{"formula": "clean ZrN(100) surface after uptake of 14.3 F atoms/nm²", "case": "reaction 1/2 F2(g) → F(surface), A = 0.84 nm² per surface cell", "xc": "r2SCAN+rVV10", "remark": "not checked against measurements; a rebuilt layer, which a real surface needn't reach; the slab may be too thin", "mean reaction energy (from zero up to this coverage) [eV]": -4.77, "mean reaction energy (from 9.5 per nm² up to this coverage) [eV]": -4.40}
{"formula": "germanium (100) surface, initially bare with p(2×2) buckled dimers, with 7.8 × 10¹⁴ I atoms/cm² adsorbed", "case": "reaction I(g) → I(surface), A = 1.28 nm² per surface cell", "xc": "r2SCAN+rVV10", "remark": "this method missed its lab check on metals; a rebuilt layer, which a real surface needn't reach", "mean reaction energy (from zero up to this coverage) [eV]": -2.33}
{"formula": "initially bare Au(111), after adsorbing 20.6 Cl per nm²", "case": "reaction Cl(g) → Cl(surface), 0.87 nm² cell", "xc": "RPBE//r2SCAN+rVV10", "remark": "r2SCAN+rVV10 missed its lab check; a lower structure may exist; a rebuilt layer, which a real surface needn't reach", "mean reaction energy (from zero up to this coverage) [eV]": -1.55}
{"formula": "rearranged form of amorphous SiO2 with free OH, after adsorbing 5.5 HCl per nm²", "case": "reaction HCl(g) → HCl(surface, split or whole), 1.45 nm² cell", "xc": "HSE06//r2SCAN+rVV10", "remark": "not checked against measurements; a rebuilt layer, which a real surface needn't reach; its edge-sharing tetrahedra may be unusually reactive; one patch of a glass that a learned potential made", "mean reaction energy (from zero up to this coverage) [eV]": -0.67, "mean reaction energy (from 4.1 per nm² up to this coverage) [eV]": -0.29}
{"formula": "TiO2-terminated tetragonal SrTiO3(001), initially bare, with 2.5 O per nm² each replaced by 2 Cl", "case": "reaction O(surface) + Cl2(g) → 2 Cl(surface) + 1/2 O2(g), A = 1.21 nm² per surface cell", "xc": "HSE06//r2SCAN+rVV10", "remark": "not checked against measurements", "mean reaction energy (from zero up to this coverage) [eV]": -1.04}
{"formula": "initially bare Ir(100), after adsorbing 10.2 O per nm²", "case": "reaction O(g) → O(surface), 1.18 nm² cell", "xc": "r2SCAN+rVV10", "remark": "this method missed its lab check; a rebuilt layer, which a real surface needn't reach", "mean reaction energy (from zero up to this coverage) [eV]": -4.74}
{"formula": "diamond(100)-(2×1), with one H on each dimer atom, after replacing 4.0 H per nm² by Cl", "case": "reaction H(surface) + 1/2 Cl2(g) → Cl(surface) + 1/2 H2(g), 1.01 nm² cell", "xc": "rev-vdW-DF2//r2SCAN+rVV10", "remark": "r2SCAN+rVV10 missed its lab check on metals", "mean reaction energy (from zero up to this coverage) [eV]": -0.31}
{"formula": "OH-covered am-Al2O3 in a rearranged geometry, with 5.4 × 10¹⁴ OH/cm² replaced by Cl", "case": "reaction OH(surface) + HCl(g) → Cl(surface) + H2O(g), A = 1.11 nm² per surface cell", "xc": "RPBE//r2SCAN+rVV10", "remark": "not checked against measurements; a rebuilt layer, which a real surface needn't reach; one patch of a glass that a learned potential made", "mean reaction energy (from 3.6 per nm² up to this coverage) [eV]": 0.19}
{"formula": "(2×1)-reconstructed Si(100) with one Br on every dimer atom after Br→F exchange of 6.8 per nm²", "case": "reaction Br(surface) + HF(g) → F(surface) + HBr(g), A = 1.18 nm² per surface cell", "xc": "rev-vdW-DF2//r2SCAN+rVV10", "remark": "r2SCAN+rVV10 missed its lab check on metals", "mean reaction energy (from zero up to this coverage) [eV]": -0.09, "mean reaction energy (from 5.1 per nm² up to this coverage) [eV]": -0.06}
{"formula": "GaN(0001) with 75% of the surface Ga atoms terminated by OH and 25% by H2O, after replacement of 5.7 OH/nm² with Br", "case": "reaction OH(surface) + HBr(g) → Br(surface) + H2O(g), A = 1.05 nm² per surface cell", "xc": "RPBE//r2SCAN+rVV10", "remark": "not checked against measurements; a rebuilt layer, which a real surface needn't reach; the polar slab has an unscreened field; the starting surface has a lower form", "mean reaction energy (from zero up to this coverage) [eV]": -0.59, "mean reaction energy (from 2.9 per nm² up to this coverage) [eV]": -0.53}
{"formula": "H-capped 4H-SiC(0001) with 12.2 H per nm² swapped for Cl (one H on every top Si before exchange)", "case": "reaction H(surface) + HCl(g) → Cl(surface) + H2(g), A = 0.98 nm² per surface cell", "xc": "r2SCAN+rVV10", "remark": "this method missed its lab check on metals; a rebuilt layer, which a real surface needn't reach; on the hexagonally stacked one of this polytype's two terraces", "mean reaction energy (from zero up to this coverage) [eV]": -0.51, "mean reaction energy (from 9.2 per nm² up to this coverage) [eV]": 0.05}
{"formula": "anatase-phase TiO2(001) slab, bare at the start, after O → 2 Cl replacement at 5.5 O sites per nm²", "case": "reaction O(surface) + Cl2(g) → 2 Cl(surface) + 1/2 O2(g), A = 1.28 nm² per surface cell", "xc": "r2SCAN+rVV10", "remark": "not checked against measurements; a rebuilt layer, which a real surface needn't reach; the starting surface has a lower form", "mean reaction energy (from zero up to this coverage) [eV]": -0.59}
{"formula": "initially bare W(110), after adsorbing 14.2 N per nm²", "case": "reaction 1/2 N2(g) → N(surface), 0.85 nm² cell", "xc": "rev-vdW-DF2//r2SCAN+rVV10", "remark": "r2SCAN+rVV10 missed its lab check; a rebuilt layer, which a real surface needn't reach", "mean reaction energy (from zero up to this coverage) [eV]": -1.42, "mean reaction energy (from 10.6 per nm² up to this coverage) [eV]": -0.78}
{"formula": "hydroxylated (-111)-oriented monoclinic ZrO2 with 4.5 bridging OH nm⁻², plus 0.8 adsorbed HCl nm⁻²", "case": "reaction HCl(g) → HCl(surface, split or whole), A = 1.33 nm² per surface cell", "xc": "HSE06//r2SCAN+rVV10", "remark": "not checked against measurements; a rebuilt layer, which a real surface needn't reach", "mean reaction energy (from zero up to this coverage) [eV]": -1.65}
{"formula": "Rh(111) surface carrying 8.0 adsorbed chlorine atoms per nm², with no termination before adsorption", "case": "reaction 1/2 Cl2(g) → Cl(surface), A = 0.75 nm² per surface cell", "xc": "r2SCAN+rVV10", "remark": "this method missed its lab check; r2SCAN+rVV10's magnetism here may be an artefact", "mean reaction energy (from zero up to this coverage) [eV]": -2.03, "mean reaction energy (from 5.4 per nm² up to this coverage) [eV]": -1.30}
{"formula": "clean RuAl(110) surface after uptake of 4.0 O atoms/nm²", "case": "reaction 1/2 O2(g) → O(surface), A = 1.00 nm² per surface cell", "xc": "RPBE//r2SCAN+rVV10", "remark": "r2SCAN+rVV10 missed its lab check; a rebuilt layer, which a real surface needn't reach; r2SCAN+rVV10's magnetism here may be an artefact", "mean reaction energy (from zero up to this coverage) [eV]": -3.16, "mean reaction energy (from 1.0 per nm² up to this coverage) [eV]": -3.35}